Simulation summary

## Ce_Zn-doped MgZnO2 (Pmc2_1, 3.12% of Zn sites, 6.6×10^20 cm^-3), ordered alloy phase, periodic dopants in the neutral charge state, undoped r2SCAN lattice vectors, spin-orbit effects omitted
TASK on r2SCAN geometries results
remark: not checked against measurements
mean energy of the minority-spin Ce f level in the conduction band (above the valence band edge): 5.86 eV
bottom of the minority-spin Ce f level in the conduction band (above the valence band edge): 5.49 eV
top of the minority-spin Ce f level in the conduction band (above the valence band edge): 6.33 eV
filling of the minority-spin Ce f level in the conduction band: 0.0 %
share on Ce of the minority-spin Ce f level in the conduction band: 82 %